Simulation summary

- HfPtAl (#189): PBEsol + spin-orbit coupling plasma frequency 2.9 eV, rms Fermi velocity √⟨v_F²⟩ 0.32 ×10⁶ m/s, ω_log 8.6 meV, root-mean-square phonon energy ħω_2 weighted by electron–phonon coupling 13 meV, electron-phonon coupling constant λ times mean square phonon energy 100 meV², phonon energy ħω where cumulative λ(ω) reaches λ/2 7.3 meV
- CsTbZnSe3 (#63), calculated at 300 K: r2SCAN+rVV10 phonon frequency below which 50% of the heat is carried for a grain size of 100 nm 46 cm-1, phonon frequency below which 90% of the heat is carried for a grain size of 100 nm 137 cm-1
- Sr6La2Al5Ta3O24 (#166): r2SCAN (remark: has imaginary modes; without LO-TO splitting) highest phonon wavenumber at q = 0 (without LO–TO splitting) 879 cm-1
- CsGa3 (#119): HSE06 + spin-orbit coupling Seebeck tensor component Saa at 300 K without doping 208 μV/K, Seebeck tensor component Saa at 600 K without doping 138 μV/K, Seebeck tensor component Saa at 900 K without doping 90 μV/K, intrinsic Scc(300 K) -257 μV/K, intrinsic Scc(600 K) -173 μV/K, intrinsic Scc(900 K) -168 μV/K
- Heusler Ni2HfSn: r2SCAN wavenumber shift per unit pressure of the highest-lying mode 2.4 cm-1/GPa, γi of the highest-frequency mode 2.32, lowest Grüneisen parameter among modes from 50 cm-1 upward 2.1, modulus of volume elasticity 169 GPa
- V7Ge (#200): r2SCAN maximum phonon energy 40 meV
- InGa3N4 (#8), mobile holes (h⁺): r2SCAN + spin-orbit coupling Seebeck coefficient at 600 K and a carrier concentration of 1e+18 cm⁻³ 667 μV/K, Seebeck coefficient at 600 K and a carrier concentration of 1e+19 cm⁻³ 470 μV/K, Seebeck coefficient at 600 K and a carrier concentration of 1e+20 cm⁻³ 284 μV/K, Seebeck coefficient at 600 K and a carrier concentration of 1e+21 cm⁻³ 144 μV/K
- FeAl3Si2 (Pbcn): r2SCAN Si a-axis RMS displacement at 298 K 0.076 Å, Si rms displacement from equilibrium along b, ⟨u_b²⟩^(1/2), at 298 K 0.074 Å, square root of the c-axis mean-square displacement (MSD) of Si at 298 K 0.081 Å
- vacancy-ordered double perovskite Rb2PdBr6, free carriers (electrons): HSE06 + spin-orbit coupling Seebeck coefficient at 900 K and a carrier concentration of 1e+18 cm⁻³ -616 μV/K, Seebeck coefficient at 900 K and a carrier concentration of 1e+19 cm⁻³ -428 μV/K, Seebeck coefficient at 900 K and a carrier concentration of 1e+20 cm⁻³ -236 μV/K, Seebeck coefficient at 900 K and a carrier concentration of 1e+21 cm⁻³ -77 μV/K
- gamma-Mg2GeO4: r2SCAN average total dielectric constant (electronic + ionic) 8.0, average polar optical phonon energy ħω_po 87 meV, mean phonon frequency 53 meV
- NaSi2N3 (Cmc21): r2SCAN per-axis rms displacement of Na atoms from equilibrium at 0 K 0.059 Å, per-axis rms displacement of Si atoms from equilibrium at 0 K 0.038 Å, per-axis rms displacement of N atoms from equilibrium at 0 K 0.050 Å
- Na2LiAlF6 (P21/c), at 300 K: r2SCAN 100 × F_cubic/F_harmonic at classical thermal displacements 18, percent 4-phonon contribution to τ⁻¹ of heat-carrying phonons 17, wave-like tunneling share of κL in percent 26